Computed values

1. LiAs3O8 (space group C2/m): PBEsol (remark: doubtful: two programs disagree under PBEsol) computed min. direct gap 1.834 eV
2. 2H-AuAlO2: HSE06 computed min. direct gap 2.626 eV
3. YHf2TaO8 (space group I-4m2): LDA computed min. direct gap 3.176 eV
4. MgHgSn2As3P (space group P1), +2.25% equibiaxial strain in (001), other strain components zero: PBEsol0+SOC computed min. direct gap 1.013 eV, strain-induced change in total energy 11.13 meV per atom, direction-averaged in-plane stress σ_ip (positive for tension) 2.846 GPa